ωB97M-V/SMD//B3LYP-D4 with no outer waters predicts that [VO(C6H5O2)2(H2O)2]+ (solvent: water) (distorted octahedral, singlet, ligand bound by 2 phenolic O and 1 phenolic OH, protonated at coordinated phenolic O and phenolic O; ligand, in any protonation state: catecholate) has a lowest Wiberg bond order from V to the ligand's phenolic O of 0.87, a highest Wiberg bond order from V to the ligand's phenolic O of 0.90, a Wiberg bond order from V to the ligand's phenolic OH of 0.13, a Wiberg bond index between vanadium and the oxo oxygen of 2.14, a lowest V–O(H2O) WBI of 0.31 and a largest V–O(water) Wiberg bond index of 0.35.
r2SCAN meta-GGA gives Ta on Hf's site next to a vacancy of Hf in HfZrO4 (space group Pc) (polar orthorhombic phase, Hf and Zr in alternate (001) planes, charge -3, atom: O with 1 Ta at 1.97 Å and 2 Zr at 2.10 to 2.23 Å, 2.0 Å from the defect) a ground-state Bader charge of O of -1.25 e and a shift in the QTAIM atomic charge of O from its value in the defect-free crystal of 0.09 e.
HSE06 hybrid DFT gives the Si-O pair (Si_{La}–O_{i}) in A-type lanthanum(III) oxide (charge +2, spin 1/2, about Cs symmetry, nucleus: La with 7 O at 2.34 to 2.77 Å, 4.77 Å from the atom with the most spin) (remark: the isotropic part lacks core polarization) a smallest-magnitude principal value of the HFC tensor A(¹³⁹La) of 3.44 MHz, an intermediate-magnitude principal value of the ¹³⁹La hyperfine tensor of 3.55 MHz and a ¹³⁹La A-tensor principal component (largest in magnitude) of 5.77 MHz.
HSE06 on r2SCAN geometries gives an O atom (bonded to 1 In, 1 Ga and 1 Zn; 2.74 Å from the defect) at two interstitial H from a split H2 (charge 0; as one H on metal and a hydroxyl; the metals nearest to either H are Zn at 1.7 Å, In at 2.1 Å, Zn at 2.5 Å, Zn at 2.5 Å and In at 2.7 Å) in amorphous InGaZnO4 cooled from the melt at 270 K/ps (remark: such values missed their lab check; a learned potential made the glass) a C_Q(¹⁷O) of 6.06 MHz.
r2SCAN meta-GGA gives a Ga atom (bonded to 5 O; 3.69 Å from the defect) at interstitial H (charge -1; as H on metal; nearest metals Zn at 1.7 Å, Zn at 1.7 Å, Zn at 2.6 Å, Ga at 2.7 Å and Zn at 2.7 Å) in amorphous Ga-Zn-O with Ga:Zn = 1:2 (remark: not checked against measurements; a learned potential made the glass; usually not the lowest form at this charge; without the cell's charged background, about 0.2 eV higher per unit of positive charge; with the core hole its sign may differ) a Ga 1s BE shift (initial state only) vs. mean Ga BE of the defect-free film of 0.24 eV and an initial-state Ga 1s core-level binding energy shift relative to the same atom in the defect-free structure of 0.04 eV.
HSE06 on r2SCAN+rVV10 geometries gives the tetragonal P42/nmc phase of ZrO2 with sulfur on 1.56% of the anion sites (supercell of Zr32O63S, σij = 0 for all components) (remark: not checked against measurements) a calculated VBM–CBM gap (counting any defect levels) of 4.7 eV.
ωB97M-V//r2SCAN+rVV10 gives the reaction HfH3* + F* + H2(g) → HfH4* + HF(g) at the added Hf atom (originally bonded to 6 F) on HfF4 (100) with one HfF4 unit added (cell area 1.52 nm²) (remark: not checked against measurements) a reaction energy of ligand uptake of 1.46 eV.
PBEsol ΔSCF on HSE06 geometries predicts that a Si atom (bonded to 2 Si at 2.37 to 2.49 Å and 1 Ge at 2.44 Å; 1.9 Å from the defect's centre; 3.6 Å into the Si0.5Ge0.5 from the interface) at a Si vacancy (charge -2; 4.9 Å into the Si0.5Ge0.5 from the interface) in a stack of coherent Si0.5Ge0.5/Si(001) heterostructure with Si0.5Ge0.5 strained to the substrate (remark: atoms' shifts narrowly missed their lab check; one small model of the interface; the frozen core made Si's shifts 12% too large in test molecules) has a ΔBE(Si 2p) vs. the interior average of defect-free Si0.5Ge0.5 of -0.32 eV, an initial-state contribution to the Si 2p core-level shift relative to the mean line position inside defect-free Si0.5Ge0.5 of 0.04 eV and a ΔEB(Si 2p), final-state component, referred to the average line inside the Si0.5Ge0.5 in the defect-free structure of -0.36 eV.
harmonic transition-state theory on RPBE//rev-vdW-DF2 predicts that the reaction Ti(N(CH3)2)4* → Ti(N(CH3)2)3* + N(CH3)2* on Si-terminated C54-TiSi2(111) precovered with 13.2 H per nm² (A = 1.82 nm²) (remark: the layer has a lower arrangement that the search missed; the surface itself rearranges; counts from the reactant's rearranged layer; the top may be too high, as its layer is in a higher form than the reactant's; the search may have missed a lower arrangement of the layer; may include a further rebuilding of the surface; any barrier to entering the layer is left out; may be too fast, as any rise to the separated fragments isn't counted) has a common logarithm of the reaction probability per surface collision from the gas phase at 300 °C, layer blocking not included of -35.7.
LAK on r2SCAN geometries predicts that an O atom (bonded to 1 In and 3 Zn; 3.28 Å from the defect) at an O vacancy (charge 0; the missing O was bonded to 1 In, 1 Ga and 1 Zn; nearest metals Ga at 1.7 Å, Zn at 1.8 Å, Zn at 2.6 Å, In at 2.9 Å and Ga at 3.7 Å) in amorphous In-Ga-Zn oxide (In:Ga:Zn = 2:1:2) (remark: such values missed their lab check; a learned potential made the glass) has a C_Q(¹⁷O) of -2.60 MHz.
r2SCAN+rVV10 predicts that the reaction CaH* + F* + H2(g) → CaH2* + HF(g) at a top Ca atom (originally bonded to 7 F) on CaF2 (111) (cell area 1.52 nm²) (remark: not checked against measurements) has a reaction energy of ligand uptake of 2.55 eV.
r2SCAN on HSE06 geometries predicts that a Fe-for-Ge substitution (FeGe) in rutile germanium oxide (charge +1, spin 3/2, about D2h symmetry, nucleus: O with 3 Ge at 1.87 to 1.94 Å, 4.3 Å from the atom with the most spin, mean of 2 alike) (remark: in a test radical the isotropic part was over 25% off the all-electron value) has a ¹⁷O isotropic hyperfine coupling constant of 0.28 MHz and an anisotropic ¹⁷O hyperfine coupling constant b (A∥ = a + 2b) of 0.55 MHz.
r2SCAN meta-GGA predicts that zirconium trialuminide (ZrAl3) (space group I4/mmm) (DO₂₃, (010) plane sheared in [100], with full relaxation of the other stresses) has a strain energy at 21% shear strain of 224.7 meV/atom, a strain energy at 24.5% shear strain of 290.0 meV/atom, a strain energy at 28% shear strain of 355.8 meV/atom, a strain energy at 29.8% shear strain of 387.9 meV/atom and a strain energy at 31.5% shear strain of 416.1 meV/atom.
r2SCAN+rVV10 predicts that a shorted metal-ferroelectric-metal structure of Pca2_1 Hf0.5Zr0.5O2(001) with O-terminated RuO2(100) as top and bottom electrodes (8 cation planes thick, ordered alloy, rutile RuO2 strained to fit the film, abrupt single-domain model, polarization counted from cubic fluorite, with 1/2 O added for each outermost cation at its top interface, polarized away from the top interface) (remark: not checked against measurements; the film became distorted at an interface) has an out-of-plane polarisation at the film centre normalised to the bulk value of 56 %.
B2GP-PLYP-D3(BJ)//ωB97X-D3(BJ) gives the isolated-molecule reaction WOCl4(thf) + e⁻ → [WOCl3(thf)]⁺ + Cl + 2 e⁻ (thf: tetrahydrofuran) (remark: not checked against measurements) a thermochemical onset at 0 K of 9.97 eV.
harmonic transition-state theory on r2SCAN+rVV10//rev-vdW-DF2 predicts that the reaction Co(acac)3* → Co(CH3C(O)CC(CH3)O)(acac)2* + H* on Co/Si-terminated CoSi2(110) (acac: acetylacetonate) (remark: the same calculation in rev-vdW-DF2 missed its lab check on barriers) has a log10(k1/s⁻¹), forward step, T = 200 °C of 7.4, a log10(k1/s⁻¹), forward step, T = 300 °C of 8.4, a log10(k1/s⁻¹), forward step, T = 400 °C of 9.2, a log10 kb (s⁻¹ per site, unit coverages) at 300 °C of -5.6 and a log10 of the reactive sticking coefficient at 300 °C of 0.0.
DD-PBE0 on HSE06 geometries gives La on Al's site next to Zn on Al's site in α-Al2O3 (space group R-3c) (charge 0, spin 1/2, about C1 symmetry, nucleus: Al with 6 O at 1.85 to 1.98 Å, 1.85 Å from the atom with the most spin) an integrated spin magnetization in the atom's Voronoi volume of -0.006 electrons.
rev-vdW-DF2 predicts that IrF3 adsorbed on Ir(100) (remark: this method missed its lab check) has an adsorption energy (negative values indicate binding) of -4.53 eV and an energy of formation from Ir(s), HF(g) and H2(g) of 1.02 eV.
PBEsol + Kubo-Greenwood gives randomly placed interstitial C atoms in CoAl (space group Pm-3m) (11.8 per 100 lattice sites, begun with parallel moments, atoms at rest, averaged over directions) (remark: not checked against measurements; a cell changed shape, which a film might not allow; not fully relaxed) a residual electrical resistivity of the up-spin subband alone (initial moments taken as spin up) of 270 μΩ·cm and a spin-resolved residual resistivity for spin opposite to the starting magnetization of 440 μΩ·cm.
HSE06 hybrid DFT predicts that the N-vacancy pair (NC–VSi) in 4H-carborundum (hk configuration, C(h) and Si(k) sites, total magnetic moment 1 μ_B for q = 0 and 2 μ_B for q = -1) (remark: may be a broken-symmetry spin state; such values missed their lab check) has a PL FWHM (0 K, electron capture, initial charge 0) of 0.33 eV and a spectral width of the emission at T = 0 K (h⁺ capture, initial q = -1) of 0.34 eV.
LAK on r2SCAN geometries gives an O atom (bonded to 2 In and 1 Ga at 1.98 to 2.12 Å) in amorphous In-Ga-O with In:Ga = 1:5 (pristine structure from quench run 7) (remark: such values missed their lab check; a learned potential made the glass) a C_Q(¹⁷O) of 3.88 MHz.
HSE06//r2SCAN+rVV10 predicts that the removal of one surface atom as SiI2(g) on Si(110):H, one H on each top Si atom, after substituting I for 9.6 H per nm² (cell area 1.25 nm²) (remark: not checked against measurements; a rebuilt layer, which a real surface needn't reach; an upper bound) has a removal energy at the easiest site found, with any ligands taken from the surface of 2.28 eV.
rev-vdW-DF2 predicts that a parallel bilayer of boron phosphide midway between Ab Bc and Ab Ca stacking (sites lettered from the bottom, anions in capitals) (remark: not checked against measurements) has an energy relative to Ab Bc stacking of 10.54 meV per unit cell and a vertical distance between the nearest atomic planes of adjacent layers of 3.703 Å.
TASK predicts that substitutional Fe on the Ga site near the interface of Si3N4 on the polar faces of GaN (distance from interface 1 3.2 Å, within GaN, (0001) Ga-face in contact with Si3N4) (remark: one site in one model) has an ε(0/-1) − E_VBM, GaN of 2.71 eV.
transition-state theory on r2SCAN+rVV10 with PBEsol's prefactor predicts that a single Sb adatom at a close-packed step of Ta(110) (remark: this method missed its lab check on barriers; the program warned about an electronic state; the slab's magnetism may be an artefact) has a Γ_hop per path on the terrace at 25 °C of 540000 s⁻¹, a Γ_hop per path on the terrace at 100 °C of 1.1e+07 s⁻¹, a Γ_hop per path on the terrace at 250 °C of 3.4e+08 s⁻¹ and a Γ_hop per path on the terrace at 400 °C of 2.3e+09 s⁻¹.
r2SCAN meta-GGA predicts that In at the Σ5 (210)[001] symmetric tilt grain boundary in fcc Rh (one solute atom per 0.81 nm²) (remark: not checked against measurements; the host has moments that may be an artifact) has a surface segregation energy from a substitutional site in bulk Rh, solute at its most stable site on either fracture surface (negative if bound) of -1.71 eV.
rev-vdW-DF2 gives one substitutional tantalum atom on the molybdenum sublattice 4.6 Å beneath the Mo/Si-terminated (110) facet of tetragonal-phase MoSi2 a nearest-neighbor Ta–Mo distance of 3.22 Å.
CCSD(T)//ωB97X-D3(BJ) predicts that the gas-phase DEA channel TiCl4(AsH3) + e⁻ → TiCl4⁻ + AsH3 (remark: not checked against measurements; some of this molecule's thresholds have a large triples correction) has a thermochemical onset at 0 K of -2.71 eV.
r2SCAN meta-GGA gives an O atom (bonded to 3 In; to 4 In without the defect; 2.35 Å from the defect) at an O vacancy (charge +2; the missing O was bonded to 3 In; nearest metals In at 2.0 Å, In at 2.5 Å, In at 3.4 Å, In at 3.5 Å and In at 3.7 Å) in amorphous In-Zn-O with In:Zn = 2:1 (remark: not checked against measurements; a learned potential made the glass; without the cell's charged background, about 0.2 eV higher per unit of positive charge; with the core hole its sign may differ) an O 1s BE shift (initial state only) vs. mean O BE of the defect-free film of 0.35 eV and an initial-state O 1s core-level binding energy shift relative to the same atom in the defect-free structure of 0.05 eV.
HSE06 ΔSCF on r2SCAN geometries predicts that an O atom (neighbours Ga at 1.85 Å (which has 4 O), Ga at 1.92 Å (5 O), Ga at 1.95 Å (5 O)) in Ga2O3 with an amorphous structure (pristine structure from quench run 8) (remark: not checked against measurements; a learned potential made the glass) has an O 1s binding energy relative to the average for oxygen in the defect-free film of -0.18 eV.
ωB97M-V//ωB97X-D3(BJ) gives the pre-reactive complex in the gas-phase reaction of InCl3 with CH3CH(CH3)OH forming In(CH3CH(CH3)O)Cl2 and HCl (singlet spin state) (remark: not checked against measurements) a H(298 K) − ΣH(free reactants, 298 K) of -103.7 kJ mol⁻¹.
r2SCAN + transition-state theory with a kT/h prefactor gives a C dangling bond (three Si back bonds) near the interface of SiO2 with the polar faces of 4H-SiC (0.8 Å into the 4H-SiC from interface 2, the C face, (000-1), of 4H-SiC against SiO2, total charge +1, reaction: C-H → bare C + H in a nearby bond) (remark: one path at one site in one model; the products have a lower arrangement; the same calculation in HSE06 missed its lab check) a common logarithm of the zero-point-corrected back-reaction rate in s⁻¹ at 125 °C of 7.4 and a common logarithm of the zero-point-corrected back-reaction rate in s⁻¹ at 400 °C of 9.9.